We ran LDA on neutral antisite Ir on the Ga sublattice (Ir(Ga)) in tetragonal Ir2Zn2Ga (space group P4/mbm, tetragonal) (30-atom supercell) and found that its mean density of states in a window of roughly ±0.4 eV centred on E_F is 0.340 states/eV per atom.